DFT results

FePd2Cu2 (No. 12) / r2SCAN meta-GGA (remark: metallic, and in good metals electrons carry most of the heat) / bulk over shear modulus: 3.29 / longitudinal sound speed: 4.93 km/s / transverse sound speed: 2.29 km/s / mean sound speed: 2.58 km/s / Debye temperature: 326 K / minimum lattice thermal conductivity: 0.95 W/(m K)
BaSrPdAl (R3m) / r²SCAN+rVV10 / bulk modulus: 19 GPa